{"formula": "Bi7O5F11", "sg": "C2", "xc": "r2SCAN meta-GGA", "formation energy [eV/atom]": -2.20}
{"formula": "rhombohedral ZnInAsSe", "sg": "R3m, no. 160", "case": "As-on-Se antisite defect (As_Se)", "xc": "a hydrogen-like model (on r²SCAN+rVV10's band mass)", "remark": "a hydrogen-like estimate", "defect's acceptor level, above the valence-band top [eV]": 0.04, "defect's deepest level, from the nearer band edge [eV]": 0.04}
{"formula": "cubic Ti2MnOs(311) slab", "sg": "Fm-3m, no. 225", "xc": "r2SCAN meta-GGA", "surface energy [J/m2]": 2.54}
{"formula": "hexagonal Sr3GaN3", "sg": "P6_3/m, no. 176", "case": "neutral vacancy on the N sublattice (V_N)", "xc": "r2SCAN meta-GGA", "remark": "unsure", "change of the net moment by a vacancy [μB]": 0.00}
{"formula": "orthorhombic Co47PdGa16", "sg": "Fmm2, no. 42", "xc": "r2SCAN meta-GGA", "volume [Å³/atom]": 11.5}
{"formula": "orthorhombic La2HfSe5", "sg": "Pnma, no. 62", "xc": "a search for surface states (r²SCAN)", "remark": "may differ on a face or cut of like energy", "computed reach of empty surface states into the gap [eV]": 0.00, "computed reach of filled surface states into the gap [eV]": 0.00, "computed part of the gap that surface states fill [eV]": 0.00}
{"formula": "BaLu2O4", "sg": "Pnma", "xc": "r2SCAN meta-GGA", "bulk modulus [GPa]": 135}
{"formula": "orthorhombic BiInTe", "sg": "Pnma, no. 62", "case": "start: r²SCAN", "xc": "GW (G0W0@r²SCAN)", "computed band gap [eV]": 1.03}
{"formula": "orthorhombic AgTaWO6", "sg": "Ima2, no. 46", "xc": "HSE06 hybrid DFT", "computed least direct gap [eV]": 4.22}
{"formula": "Tm7IrS5", "sg": "Cmc21", "case": "neutral S vacancy", "xc": "r2SCAN meta-GGA", "remark": "4f moments left out", "change of the net moment by a vacancy [μB]": 0.00}
{"formula": "monoclinic LaSbS3", "sg": "P2_1/c, no. 14", "xc": "HSE06 hybrid DFT", "computed band gap [eV]": 2.40}
{"formula": "triclinic SrCu23O24", "sg": "P-1, no. 2", "xc": "r²SCAN+U", "density [g/cm³]": 6.16, "energy above competing phases [meV/atom]": 29}